Calculated properties

Formula & Symmetry & Case & Functional & Remark & Seebeck coefficient at 600 K (doping 1e+18 per cm³) [μV/K] & Seebeck coefficient at 600 K (doping 1e+19 per cm³) [μV/K] & Seebeck coefficient at 600 K (doping 1e+20 per cm³) [μV/K] & Seebeck coefficient at 600 K (doping 1e+21 per cm³) [μV/K] \\
\hline
ZnV2O6 (zinc metavanadate) & #2 & positive charge carriers (holes) & HSE06+SOC & - & 760 & 562 & 365 & 176 \\
CuNbF6 & Fm-3m & holes & HSE06+SOC & - & 874 & 676 & 477 & 277 \\
Hf2ZrNi4Bi4 & #121 & positive charge carriers (holes) & r2SCAN+SOC & The undoped crystal's own electrons and holes change the coefficient by 10 μV/K or more up to 10¹⁸ per cm³ at 600 K and up to 10²⁰ at 900 K, and the second set's often at heavier doping and lower temperature too. Those values, of which some even have their sign reversed, hang on the gap, and on giving electrons and holes the same relaxation time. HSE06 gives these bands a gap of 0.63 eV & 411 & 472 & 284 & 120 \\
TbH2Br & R-3m & electrons & r2SCAN+SOC & - & -738 & -540 & -345 & -166 \\